First-principles data

cubic SnPb$_{3}$Te$_{4}$ (Pm$\bar{3}$m, cubic)
functional: PET-OMAD-S (machine-learned potential)
isotropic aggregate V$_{S}$: 1.629 km/s
Debye temperature (elastic): 169.0 K

orthorhombic Al$_{4}$GaN$_{5}$ (Immm, orthorhombic)
functional: OFR2
mean atomic volume: 8.5 Å³/atom

trigonal La$_{6}$Cu$_{2}$SiGeSe$_{14}$ (P3, trigonal)
functional: PBEsol
speed of sound (longitudinal, polycrystalline): 3.996 km/s
isotropic aggregate V$_{S}$: 2.211 km/s
Debye temperature (elastic): 251.8 K

monoclinic KAgCdSe$_{2}$ (P2/c, monoclinic)
functional: r2SCAN+D4
m$_{h}$* (harmonic average over directions): 0.878 mₑ

Na3TaS4 (I-42m)
functional: MS-PBEl
formation energy: -1.16 eV per atom

tetragonal Sr$_{2}$SeH$_{2}$ (I4/mmm, tetragonal), [110], [001] shear strain component = +6.75%
functional: r2SCAN+D3(BJ)
lowest ω$_{opt}$(Γ) (< 0 if imaginary): 85.39 cm^-1
mean high-frequency relative permittivity: 4.585
n$_{∞}$ (orientational average): 2.141

rhombohedral Ca$_{2}$LaNbO$_{6}$ (R3, rhombohedral)
functional: r2SCAN
mean atomic volume: 14.4 Å³/atom

hexagonal CsLaS$_{2}$ (P6$_{3}$/mmc, hexagonal)
functional: HSE06
remark: doubtful: it includes the strain energy of another functional's geometry
formation energy: -2.06 eV per atom

monoclinic Pd$_{5}$Sn (C2/m, monoclinic), -3% (010) biaxial strain
functional: PET-OMat-S (machine-learned potential)
lowest ω$_{opt}$(Γ) (< 0 if imaginary): 90.15 cm^-1

hexagonal close-packed Ca
functional: LDA
electronic DOS in a window of about ±0.4 eV centered on the Fermi energy: 1.517 states/eV per atom

monoclinic Cu$_{2}$ZrSTe$_{2}$ (C2/m, monoclinic)
functional: PET-OMat-S (machine-learned potential)
bulk modulus B: 42 GPa

monoclinic BiSb$_{3}$SeTe$_{5}$ (Cm, monoclinic)
functional: r2SCAN+D4
formation energy: -0.19 eV per atom